crystal & space group & system & functional & result \\
\hline
Na$_{2}$Ga$_{2}$STe$_{3}$ & #156 & - & rVV10 & theoretical density 3.876 g/cm^3; mean distance to the closest neighbouring atom 2.709 Å; a-axis length 4.219 Å; cell parameter along the c axis 16.68 Å; average distance from the Na site to its 4 nearest neighbors 2.901 Å \\
In4P3Sb & I-42m & - & HSE06 & calculated E$_{gap}$ 0.90 eV \\
ScInS$_{3}$ & #11 & in the ScInSe$_{3}$ lattice & PBEsol+SOC & calculated E$_{gap}$ 1.66 eV \\
ZrAuZn & #107 & - & r2SCAN & volume 17.8 Å3/atom \\